DFT results

InSn2, thin (001)-oriented layer, about 7 Å thick, with Si for the outermost Sn
functional: WC
remark: doubtful
density of states within about 0.2 eV of the Fermi level: 0.422 states/eV per atom

Y3PtZn3Si2, thin (10-10)-oriented layer, about 12 Å thick (on the ordered crystal's own axes), with Lu for the outermost Y
functional: DFT-PBEsol
density of states within about 0.2 eV of the Fermi level: 0.469 states/eV per atom

tetragonal Cu2Ge (space group #129), neutral point defect Cu(Ge), 24-atom cell
functional: DFT-HSE06
density of states within about 0.4 eV of the Fermi level: 0.275 states/eV per atom

tetragonal MgFeRh4Al2 (space group #123), point defect Si(Al) (site 1 of 2), 1 in 8
functional: DFT-r2SCAN
density of states within about 0.4 eV of the Fermi level: 0.197 states/eV per atom
spin polarisation near the Fermi level: -7.40 %
net spin moment of the cell: 17.88 μB
largest spin moment on one atom: 3.433 μB

orthorhombic FrHPo (space group #38)
functional: PBE0
remark: doubtful: the k-mesh, or the interpolation on it, may be too coarse
computed widest gap near the Fermi level: 0.842 eV
computed gap between filled and empty levels: 0.842 eV

orthorhombic ScHfAg (001) (space group #62), 12.0 Å film
functional: WC
remark: doubtful: it includes the strain energy of another functional's geometry
surface energy: 2.17 J/m2

tetragonal ScFeSi (100) (space group #139), 7.7 Å film
functional: DFT-r2SCAN
remark: doubtful
work function: 3.95 eV

tetragonal CaMg5La4 (space group #123)
functional: SevenNet-l3i5 (machine-learned potential)
bulk modulus: 34 GPa